First-principles data

Compound, Symmetry, Case, Functional, Mean distance to the nearest neighbour [Å], Distance between the film's outermost nuclei [Å], Shortest distance between two atoms [Å]
NiAlNO, P4/nmm, "(100) surface, 3.5 Å film", PBEsol, 1.840, 1.949, 1.828